Computed values

With DFT (LDA), we obtain for zinc-blende-type GaN alloyed with B at a cation fraction of 20.8% (zero stress, one Ga38B10N48 special quasirandom structure (SQS)) (remark: not checked against measurements) a lattice parameter a of 4.280 angstrom.
With r²SCAN+rVV10, we obtain for the (10-10) 180° domain wall in wurtzite Al0.583Sc0.417N (inversion boundary IDB* with zigzag structure, one sample of random alloy disorder on 216 sites) a single-domain lattice constant a of 3.314 angstrom and a c-axis lattice parameter (single domain) of 4.945 angstrom.
With r²SCAN+rVV10, we obtain for BaSnO3 perovskite ((001) film at 0% biaxial strain, space group Pm-3m, pseudocubic axes a ≤ b) (remark: not checked against measurements) a lattice parameter a of 4.121 angstrom, a unit cell parameter b of 4.121 angstrom, a c of 4.121 angstrom, a formula-unit volume of 69.98 Å³ and an average M–X–M angle between connected octahedra of 180.0 degrees.
Calculations on Pca2₁ Hf0.5Zr0.5O2 ((101) growth plane, -1% biaxial strain, disorder represented by a single quasi-random Hf16Zr16O64 supercell) with DFT (LDA) (remark: not checked against measurements) yield a lattice parameter a of 5.197 angstrom, a b-axis lattice parameter of 4.947 angstrom and a lattice parameter c of 5.009 angstrom.
With DFT (r2SCAN), we obtain for w-GaN:Sc with Sc at 16.7% of cation sites, filling adjacent (0001) cation layers successively (no external stress, supercell composition Ga40Sc8N48) a lattice parameter a of 3.234 angstrom and a lattice parameter c of 5.241 angstrom.
With DFT (LDA), we obtain for NaCl-type MgO with 2 Be substituted for Mg per 16 formula units (one quasi-random cell, (111) film clamped to the lattice of NbN, space group P1, pseudocubic axes a ≤ b ≤ c) (remark: not checked against measurements) a lattice parameter a of 4.250 angstrom, a unit cell parameter b of 4.256 angstrom, a c of 4.291 angstrom, a formula-unit volume of 19.34 Å³ and a largest cell-angle deviation Δθ_max from 90° of 3.4 degrees.
Calculations on a superlattice of alternating (111) layers of perovskite SrTiO3 and CaHfO3 (3 and 1 cation planes in turn, stress-free, space group R3, pseudocubic axes a ≤ b ≤ c) with DFT-PBEsol (remark: not checked against measurements) yield a lattice parameter a of 3.926 angstrom, a unit cell parameter b of 3.926 angstrom, a c of 3.927 angstrom, a formula-unit volume of 60.54 Å³, an average M–X–M angle between connected octahedra of 162.3 degrees and a largest cell-angle deviation Δθ_max from 90° of 0.2 degrees.
Calculations on NdLuO3 perovskite (stress-free Pnma crystal, a ≤ b ≤ c along the pseudocubic cell edges) with DFT-PBEsol yield a lattice parameter a of 4.098 angstrom, a unit cell parameter b of 4.098 angstrom, a c of 4.116 angstrom and a formula-unit volume of 69.08 Å³.
Calculations on layered hexagonal Al0.67Sc0.33N doped with 8.33 cat% B, held flat (Al28Sc16B4N48 SQS supercell, one configuration, coherent with wurtzite (0001) at 0% biaxial strain) with DFT (r2SCAN) (remark: not checked against measurements) yield a lattice parameter a of 3.247 angstrom and a lattice parameter c of 4.630 angstrom.
Calculations on wurtzite Al0.75Sc0.25N containing 2.08 at.% yttrium relative to total cations (zero stress, one Al35Sc12YN48 special quasirandom structure (SQS)) with DFT-PBEsol (remark: not checked against measurements) yield a lattice parameter a of 3.239 angstrom and a lattice parameter c of 5.007 angstrom.
With DFT-PBEsol, we obtain for wurtzite GaN containing 33.3 at.% indium relative to total cations ((0001) growth plane, +2% biaxial strain, disorder represented by a single quasi-random Ga32In16N48 supercell) (remark: not checked against measurements) a lattice parameter a of 3.365 angstrom and a lattice parameter c of 5.295 angstrom.
With DFT (r2SCAN), we obtain for wurtzite AlN in which Be replaces 2.08% of the cations and O replaces 2.08% of the anions (zero stress, one Al47BeN47O special quasirandom structure (SQS)) (remark: not checked against measurements) a lattice parameter a of 3.104 angstrom and a lattice parameter c of 4.968 angstrom.
Calculations on Mg2Ir5AlB2 (space group P4/mbm, #127) with DFT (r2SCAN) yield a lattice parameter a of 9.389 angstrom and a c of 2.918 angstrom.
Calculations on Ca-Ge codoped zincblende GaN with 8.33% and 8.33% of the cations replaced, respectively (zero stress, one Ga40Ca4Ge4N48 special quasirandom structure (SQS)) with DFT (LDA) (remark: not checked against measurements) yield a lattice parameter a of 4.509 angstrom.
Calculations on polar orthorhombic (Pca21) ZrO2 with K on 6.25% of the cation sites and compensating vacancies on 4.69% of the O sites (zero stress, one Zr30K2O61 special quasirandom structure (SQS)) with hybrid DFT (HSE06) (remark: not checked against measurements; a more distorted form of the stress-free polar phase is lower) yield a lattice parameter a of 5.285 angstrom, a b-axis lattice parameter of 5.050 angstrom and a lattice parameter c of 5.142 angstrom.
With DFT-PBEsol, we obtain for zinc-blende-type Al0.67Sc0.33N alloyed with B at a cation fraction of 4.17% (zero stress, one Al30Sc16B2N48 special quasirandom structure (SQS)) (remark: not checked against measurements) a lattice parameter a of 4.501 angstrom.
Calculations on polar orthorhombic (Pca21) HfO2 with Ca on 3.12% of the cation sites and compensating vacancies on 1.56% of the O sites ((111) growth plane, +3% biaxial strain, disorder represented by a single quasi-random Hf31CaO63 supercell) with DFT (LDA) (remark: not checked against measurements) yield a lattice parameter a of 5.243 angstrom, a b-axis lattice parameter of 5.046 angstrom and a lattice parameter c of 5.060 angstrom.
Calculations on polar orthorhombic (Pca21) HfO2 with Pb on 3.12% of the cation sites and compensating vacancies on 1.56% of the O sites (stress-free, one quasi-random Hf31PbO63 cell) with r²SCAN+rVV10 (remark: not checked against measurements) yield a lattice parameter a of 5.247 angstrom, a b-axis lattice parameter of 5.014 angstrom and a lattice parameter c of 5.061 angstrom.
With r²SCAN+rVV10, we obtain for polar orthorhombic (Pca21) HfO2 with Si on 6.25% of the cation sites ((111) growth plane, +1% biaxial strain, disorder represented by a single quasi-random Hf30Si2O64 supercell) (remark: not checked against measurements) a lattice parameter a of 5.304 angstrom, a b-axis lattice parameter of 5.000 angstrom and a lattice parameter c of 5.022 angstrom.
Calculations on (Be, O)-codoped zb-Al0.75Sc0.25N (Be on 4.17% of cation sites, O on 4.17% of anion sites) (zero stress, one Al34Sc12Be2N46O2 special quasirandom structure (SQS)) with DFT (r2SCAN) (remark: not checked against measurements) yield a lattice parameter a of 4.484 angstrom.
Calculations on wurtzite Al0.67Sc0.33N in which Mg replaces 2.08% of the cations and O replaces 2.08% of the anions (zero stress, one Al31Sc16MgN47O special quasirandom structure (SQS)) with DFT-PBEsol (remark: not checked against measurements) yield a lattice parameter a of 3.275 angstrom and a lattice parameter c of 4.967 angstrom.
Calculations on wurtzite GaN with Nd on 33.3% of the cation sites (stress-free, one quasi-random Ga32Nd16N48 cell) with DFT-PBEsol (remark: not checked against measurements) yield a lattice parameter a of 3.425 angstrom and a lattice parameter c of 5.429 angstrom.
With DFT (r2SCAN), we obtain for rock-salt AlN co-doped with 8.33 at.% Mg and 8.33 at.% Si (cation basis) (zero stress, one Al40Mg4Si4N48 special quasirandom structure (SQS)) (remark: not checked against measurements) a lattice parameter a of 4.045 angstrom.
Calculations on polar orthorhombic (Pca21) ZrO2 with Se on 1.56% of the anion sites (no external stress, supercell composition Zr32O63Se) with r²SCAN+rVV10 (remark: not checked against measurements) yield a lattice parameter a of 5.293 angstrom, a b-axis lattice parameter of 5.085 angstrom and a lattice parameter c of 5.095 angstrom.
Experiment gives MgIn3 (Pm-3m) a = 4.6 Å (L1_2 (AuCu3 type)). Calculations on MgIn3 (space group Pm-3m, #221) with RPBE yield a lattice parameter a of 4.7302 angstrom.
With DFT-PBEsol, we obtain for zinc blende AlN with Ca on 4.17% of the cation sites and Si on 4.17% of the cation sites (stress-free, one quasi-random Al44Ca2Si2N48 cell) (remark: not checked against measurements) a lattice parameter a of 4.401 angstrom.
Calculations on rock salt-type Ga0.75Sc0.25N:La (4.17% of cations) (zero stress, one Ga34Sc12La2N48 special quasirandom structure (SQS)) with DFT (LDA) (remark: not checked against measurements) yield a lattice parameter a of 4.389 angstrom.
With r²SCAN+rVV10, we obtain for an anatase TiO2 supercell of 8 formula units with 1 Zn and 2 Sb substituting for Ti (energetically preferred among sampled configurations, mechanically free, P2 structure, axes a ≤ b of the anatase parent cell) (remark: not checked against measurements) a lattice parameter a of 3.817 angstrom, a unit cell parameter b of 3.817 angstrom, a c of 9.790 angstrom and a formula-unit volume of 35.66 Å³.
Calculations on zinc-blende-type AlN alloyed with Sc at a cation fraction of 37.5% (zero stress, one Al30Sc18N48 special quasirandom structure (SQS)) with DFT (r2SCAN) yield a lattice parameter a of 4.558 angstrom.
Calculations on a (101) superlattice of rutile TiO2 and ZrO2 (2 and 1 cation planes in turn, stress-free, space group P21/c, the ideal rutile cell's axes) with DFT (LDA) (remark: not checked against measurements; the rutile cell can't hold a distortion that may lower it) yield a lattice parameter a of 4.621 angstrom, a unit cell parameter b of 4.649 angstrom, a c of 3.029 angstrom, a formula-unit volume of 32.54 Å³ and a largest cell-angle deviation Δθ_max from 90° of 0.2 degrees.
With DFT-PBEsol, we obtain for rock salt-type Al0.75Sc0.25N:La (4.17% of cations) (zero stress, one Al34Sc12La2N48 special quasirandom structure (SQS)) (remark: not checked against measurements) a lattice parameter a of 4.246 angstrom.
Calculations on polar orthorhombic (Pca21) Hf0.5Zr0.5O2 with In on 18.8% of the cation sites and compensating vacancies on 4.69% of the O sites (zero stress, one Hf13Zr13In6O61 special quasirandom structure (SQS)) with hybrid DFT (HSE06) (remark: not checked against measurements; the polar phase is strongly distorted; a more distorted form of the stress-free polar phase is lower) yield a lattice parameter a of 5.215 angstrom, a b-axis lattice parameter of 5.087 angstrom and a lattice parameter c of 5.100 angstrom.